First-principles data

Calculations on a W–La defect pair ($\mathrm{W_{Hf}}$–$\mathrm{La_{Zr}}$) in ordered Hf$_{0.5}$Zr$_{0.5}$O$_2$ in #7 (ordered arrangement of the alloy atoms) with r²SCAN yield a transition level above valence band (+2/+1) of -0.15 eV, a transition level above valence band (+1/0) of 2.58 eV, a transition level above valence band (0/-1) of 3.07 eV, a transition level above valence band (-1/-2) of 4.15 eV and a transition level above valence band (-2/-3) of 4.06 eV.